Relaxed structures from a DFT study of these cases, among others:
- the reaction Zr(OCH3)3* + F* + CH3OH(g) → Zr(OCH3)4* + HF(g) at the added Zr atom (originally bonded to 6 F) on β-ZrF4(100) with one added ZrF4 unit
- the reaction Zr(OCH3)4* → Zr(OCH3)4(g) at the added Zr atom (originally bonded to 6 F) on β-ZrF4(100) with one added ZrF4 unit
- the reaction Zr* + 4 F* → ZrF4(g) at the added Zr atom (originally bonded to 6 F) on β-ZrF4(100) with one added ZrF4 unit
- the reaction Zr* + 4 F* + 4 CH3OH(g) → Zr(OCH3)4(g) + 4 HF(g) at the added Zr atom (originally bonded to 6 F) on β-ZrF4(100) with one added ZrF4 unit
- the etch reaction ZrF4(s) + 4 CH3OH(g) → Zr(OCH3)4(g) + 4 HF(g) of bulk ZrF4 (C2/c)
- the reaction Zr(OCH3)3* + F* + Si(CH3)3(OCH3)(g) → Zr(OCH3)4* + SiF(CH3)3(g) at the added Zr atom (originally bonded to 6 F) on β-ZrF4(100) with one added ZrF4 unit
- the reaction Zr* + 4 F* + 4 Si(CH3)3(OCH3)(g) → Zr(OCH3)4(g) + 4 SiF(CH3)3(g) at the added Zr atom (originally bonded to 6 F) on β-ZrF4(100) with one added ZrF4 unit
- the added Zr atom (originally bonded to 6 F) carrying 3 OCH3 (the surface has 3 F fewer) on β-ZrF4(100) with one added ZrF4 unit

They can include metastable forms and reference structures, such as a clean host or a free molecule. Learned potentials proposed many of the starting structures, and made any amorphous part.

A slab (C4F128H12O4Zr33), relaxed in r2SCAN+rVV10 with the first 54 atoms held:
181
Lattice="12.5928 0 0 3.1541 12.1914 0 0 0 35" pbc="T T F"
F 8.293 0.229 6.013
F 3.203 1.425 6
F 3.574 6.325 6.014
F 11.076 7.521 6
F 10.513 4.226 6.604
F 6.764 6.041 6.618
F 5.794 10.322 6.604
F 14.638 12.137 6.617
F 1.495 4.386 6.896
F 9.369 10.482 6.896
F 5.878 0.895 7.079
F 13.751 6.991 7.079
F 4.005 3.724 7.285
F 11.879 9.819 7.285
Zr 4.113 1.719 7.613
Zr 2.83 5.574 7.57
Zr 11.987 7.815 7.613
Zr 10.704 11.67 7.57
F 10.845 2.102 8.087
F 6.126 8.197 8.088
F 8.74 5.354 8.188
F 4.021 11.45 8.188
F 11.486 5.972 8.32
F 6.767 12.068 8.32
F 4.787 5.819 8.4
F 12.66 11.915 8.4
Zr 11.532 0.152 8.48
Zr 10.416 4.125 8.471
Zr 6.812 6.248 8.48
Zr 5.697 10.221 8.471
F 7.436 0.999 9.049
F 2.662 2.151 9
F 2.717 7.094 9.049
F 10.536 8.247 9.001
F 0.376 1.393 9.327
F 5.309 2.244 9.284
F 8.855 3.015 9.265
F 12.305 3.808 9.312
F 6.688 4.335 9.289
F 8.249 7.488 9.327
F 13.182 8.34 9.285
F 4.135 9.111 9.265
F 7.586 9.904 9.312
F 14.561 10.431 9.289
F 2.225 4.56 9.396
F 10.1 10.656 9.396
F 10.72 0.757 10.428
Zr 7.088 2.545 10.386
Zr 1.327 2.974 10.4
F 10.132 5.055 10.414
F 6.001 6.853 10.428
Zr 2.369 8.641 10.386
Zr 9.201 9.069 10.4
F 5.413 11.15 10.414
F 6.199 0.94 11.427
F 9.725 7.297 11.424
F 1.826 1.186 11.459
F 8.639 1.634 11.478
F 3.096 3.311 11.475
F 8.024 4.059 11.463
F 13.375 4.644 11.537
F 14.098 7.063 11.482
F 3.92 7.743 11.479
F 10.957 9.462 11.531
F 13.473 9.579 11.537
F 3.299 10.158 11.459
F 12.283 2.46 11.562
F 5.623 3.455 11.565
F 7.565 8.561 11.553
F 8.706 10.736 11.567
Zr 9.384 5.407 12.329
F 12.213 0.102 12.384
Zr 10.61 1.473 12.373
F 10.292 3.498 12.364
F 7.498 6.207 12.361
Zr 5.885 7.557 12.365
F 5.564 9.575 12.371
Zr 4.665 11.483 12.356
F 5.09 5.678 12.72
F 11.389 5.677 12.766
F 6.679 11.765 12.808
F 12.977 11.777 12.804
F 2.693 5.171 13.032
F 4.583 1.781 13.172
Zr 4.277 3.813 13.16
Zr 13.394 5.957 13.169
F 12.496 7.864 13.168
Zr 12.192 9.895 13.179
Zr 8.705 12.101 13.163
F 10.591 11.291 13.251
F 6.901 1.366 13.882
F 9.301 1.841 13.946
F 9.399 6.806 13.921
F 1.501 0.636 13.996
F 8.625 4.386 14.005
F 4.53 7.846 13.958
F 14.141 9.661 14.004
F 8.377 10.15 14.05
F 3.913 10.404 14.013
F 11.825 1.903 14.08
F 2.647 2.834 14.066
F 6.183 3.72 14.085
F 13.125 4.078 14.096
F 2.145 7.205 14.148
F 7.068 8.01 14.056
F 10.579 8.945 14.096
F 4.989 0.192 15.138
Zr 7.807 2.809 15.099
F 4.091 4.662 15.066
F 12.562 6.262 15.121
Zr 8.838 8.424 15.148
Zr 3.108 8.798 15.14
Zr 0.97 2.267 15.205
F 12.153 10.61 15.189
F 8.218 0.925 16.037
F 9.61 3.152 16.077
F 8.04 6.743 16.062
F 4.927 9.25 16.059
F 2.671 1.378 16.236
F 6.085 2.236 16.213
F 13.816 8.334 16.2
F 9.834 10.09 16.241
F 12.752 0.693 16.278
F 1.926 3.798 16.324
F 3.519 7.108 16.339
F 10.476 7.584 16.281
F 2.697 10.316 16.438
F 12.148 3.116 16.495
F 7.427 4.28 16.476
F 7.524 9.131 16.529
Zr 3.404 5.115 17.047
Zr 12.361 7.137 17.003
Zr 11.293 11.325 16.982
Zr 4.556 1.132 17.062
F 5.394 5.526 17.176
F 7.004 11.411 17.226
F 13.288 11.889 17.165
F 14.07 6.001 17.291
F 4.114 3.17 17.376
F 6.389 0.066 17.52
F 11.476 5.388 17.469
F 11.885 9.268 17.567
Zr 7.405 5.903 17.933
Zr 5.911 9.695 17.907
F 4.681 11.473 17.86
Zr 10.62 3.323 17.962
Zr 15.244 11.695 18.047
F 6.21 7.655 18.133
F 9.142 4.737 18.246
F 11.62 1.476 18.379
F 9.169 2.142 18.467
F 8.656 7.201 18.627
F 4.168 9.219 18.649
F 14.072 10.148 18.777
F 4.47 1.136 18.947
F 3.35 5.212 18.933
O 12.686 7.437 19.021
O 11.432 11.23 19.043
F 6.744 5.098 19.519
F 6.845 9.993 19.536
F 11.381 3.807 19.641
H 12.907 5.469 19.666
H 7.726 0.915 19.754
Zr 12.286 9.395 19.821
F 3.066 11.815 19.895
C 13.161 6.473 19.996
H 9.697 11.792 20.049
C 10.751 12.06 20.022
H 14.239 6.578 20.101
O 10.632 8.897 20.591
H 12.658 6.666 20.945
H 8.616 9.138 20.899
H 11.208 11.883 20.998
H 9.239 7.497 21.133
C 9.455 8.556 21.284
H 2.837 9.625 21.283
O 13.368 9.587 21.374
C 14.621 9.757 22.003
H 9.592 8.758 22.35
H 14.688 10.763 22.419
H 14.718 9.027 22.81
